Simulation summary

AgBaInSSe2 (Cmcm) | r2SCAN | ΔEf -1.11 eV per atom
Pd3PtTe8 (P-3m1), (10-10) facet, 7.0 Å slab | r2SCAN | mean nearest-neighbor separation 2.659 Å | film thickness measured between the outermost atomic centers 5.527 Å | minimum interatomic distance 2.652 Å
CuIn2Bi2 (C2/c), Cd substituting for In, 1 in 12 | LDA | DOS near EF (about ±0.4 eV) 0.388 states/eV per atom
rock-salt strontium sulfide (Fm-3m), (110) facet, 6.3 Å slab | HISS | E_vac − E_CBM 2.00 eV
CoHfPt2 (I4/mmm) | PBEsol | bulk modulus 233 GPa
CaRhZn (Pnma), (010) facet, 6.6 Å slab | LDA | DOS near EF (about ±0.2 eV) 0.491 states/eV per atom
BiCuZn (F-43m), (110) facet, 8.7 Å slab | BEEF-vdW | computed E_gap 0.00 eV
C2NbTa2W (P3m1) | r2SCAN | mean atomic volume 13.5 A^3/atom